compound & symmetry & case & theory & theoretical gap between filled and empty levels [eV] \\
\hline
cubic VCs$_2$Br$_6$ & Fm$\bar{3}$m & substitutional Pb impurity at the vanadium site, on 1 of 4 sublattice sites & r2SCAN & 0.000 \\